compound, space group, method, remark, result
ordered MgSn₀.₅Si₀.₅P₂, "I-4, no. 82", GGA-PBEsol, -, hole effective mass m_h* harmonically averaged over directions 0.426 m_0; Hill-averaged shear modulus G_H 28.86 GPa; Young's modulus E in the Hill approximation 75.79 GPa; single-crystal elastic constant C11 99.76 GPa; single-crystal elastic constant C12 51.15 GPa
MoVSe₄, "P-6m2, no. 187", r²SCAN+rVV10, -, mean atomic volume 20.6 Å3/atom
SrPtMg₂Si, "I4mm, no. 107", rMS-RPBEl, doubtful: it includes the strain energy of another functional's geometry, ΔH_f -0.54 eV atom⁻¹
K₂HgPbO₄, "P2/m, no. 10", DFT-LDA, -, mean atomic volume 15.0 Å3/atom